compound  method  remark  reaction threshold energy from thermochemistry at 0 K [eV]
the gas-phase dissociative ionization e⁻ + GaCl2(NHtBu) → GaCl(NHtBu)⁺ + Cl + 2 e⁻  ωB97M-V//ωB97X-D3(BJ)  not checked against measurements  11.23
Cl atom elimination from NiCl2(NH3) upon gas-phase electron capture to leave the NiCl(NH3)⁻ anion  ωB97M-V//ωB97X-D3(BJ)  not checked against measurements; a ground state's spin is unsure; spin-contaminated  3.06
gas-phase ion-pair formation e⁻ + phenol → OPh⁺ + H⁻ + e⁻  CCSD(T)//ωB97X-D3(BJ)  not checked against measurements  11.54
gas-phase ion-pair dissociation e⁻ + RuF(OH) → Ru(OH)⁺ + F⁻ + e⁻  ωB97M-V//ωB97X-D3(BJ)  not checked against measurements  9.38